Computed values

## Ti3Cu4Sn4 [I-42m], (100) surface
DFT (r2SCAN) results
E$_{vac}$ − E$_F$: 4.3 eV

## Zr$_6$NaC$_2$(0001) surface [P-3m1]
DFT (r2SCAN) results
E$_{vac}$ − E$_F$: 3.1 eV